DFT results

Formula, Space group, System, Functional, Remark, Result
Cu1 La1 O2, "P6_3/mmc, #194", -, DFT (PBEsol), -, static dielectric constant 12
Ba2ZrSnO6, Fm-3m, -, r2SCAN meta-GGA, without LO-TO splitting, highest phonon wavenumber at q = 0 (without LO–TO splitting) 778 cm-1
Ge1 Pd1 Y2, "Amm2, #38", -, r2SCAN meta-GGA, -, lowest optical phonon frequency at Γ (imaginary shown as negative) 91.89 cm-1
ZrNbMo, P3m1, -, DFT (PBEsol), -, lowest optical phonon frequency at Γ (imaginary shown as negative) 142.6 cm-1; basal-plane resistivity due to electron-phonon scattering at 300 K 26.64 μΩ·cm; phonon-limited resistivity along the c axis at 300 K 21.80 μΩ·cm; EPC constant λ 0.980; electron mean free path at 300 K 3.206 nm
Ga3 Mg2 Ru1, "R-3m, #166", -2% isotropic strain within the (0001) plane, SevenNet-l3i5 (machine-learned potential), -, energy relative to the unstrained structure 5.152 meV atom⁻¹; mean in-plane stress σ_∥ (positive = tensile) -2.510 GPa
Pb4SSeTe2, Pm, -, r2SCAN meta-GGA, doubtful: it includes the strain energy of another functional's geometry, E_f -0.6 eV atom⁻¹
Mo1 N3 Ta1 W1, "R3, #146", -, GAM, -, electronic DOS in a window of about ±0.2 eV centered on the Fermi energy 0.515 states/eV per atom
Se3 Sr2, "I4_1md, #109", pressure: 2 GPa, BLYP, -, V/N 29 Å3/atom
CoB, Pnma, -, MACE-MPA-0 (machine-learned potential), without LO-TO splitting, highest phonon wavenumber at q = 0 (without LO–TO splitting) 658 cm-1
I2 Sr2 Te1, "P-3m1, #164", -, r2SCAN+rVV10, -, average electron effective mass 0.49 m0
gallium vanadate, "I-4, #82", -, RS-DDH, -, calculated minimum direct energy gap 7.075 eV
PbTe2, I4/mcm, +4.5% shear strain between [110] and [001], SevenNet-0 (machine-learned potential), -, energy relative to the unstrained structure 3.288 meV atom⁻¹; stress in shear 0.692 GPa
As2 Au1 Ba2 Li1, "P-6m2, #187", -, HSE06 hybrid DFT, -, bulk modulus 46 GPa
ε1-copper germanide, -, +3% isotropic strain within the (010) plane, SCAN, -, electronic DOS in a window of about ±0.2 eV centered on the Fermi energy 0.271 states/eV per atom
In1 Ru3 Sc2, "Cmmm, #65", -, HSE12s, -, V/N 16 Å3/atom
Ag1 Cu1 Fr1 Rb1 Te2, "C2/m, #12", -, DFT (PBEsol), -, bulk modulus 30 GPa
Pb1 Pd1 Ti6, "Pm-3, #200", -, PET-OMAD-S (machine-learned potential), -, bulk modulus 122 GPa
Al2 Ga1 N1 P2, "P3m1, #156", "ε_biax = +1% in the (0001) plane, all other strains zero", mBJ, -, calculated E_g 1.0 eV
CuAl2-type AgIn2, -, -4.5% isotropic strain within the (110) plane, DFT (PBEsol), -, lowest optical phonon frequency at Γ (imaginary shown as negative) 48.98 cm-1
Hf1 N6 Ta5, "P-6m2, #187", -, DFT (PBEsol), -, basal-plane resistivity due to electron-phonon scattering at 300 K 20.94 μΩ·cm; phonon-limited resistivity along the c axis at 300 K 48.47 μΩ·cm; EPC constant λ 0.174; electron mean free path at 300 K 13.88 nm
vanadium monosulfide, "P-6m2, #187", lattice fixed to that of NbS, rSCAN, -, electronic DOS in a window of about ±0.2 eV centered on the Fermi energy 0.994 states/eV per atom; mean Fermi velocity ⟨v_F⟩ 2.815 10⁵ m/s
Li5 O4 Tl1, "P2/m, #10", -, HSE06 hybrid DFT, -, E_f -1.6 eV atom⁻¹
Cu2 La1 Lu1 O4, "P-3m1, #164", -, DFT (PBEsol), without LO-TO splitting, highest phonon wavenumber at q = 0 (without LO–TO splitting) 721 cm-1
Pt2AuZn, Pmm2, -, rSCAN, doubtful: it includes the strain energy of another functional's geometry, E_f -0.2 eV atom⁻¹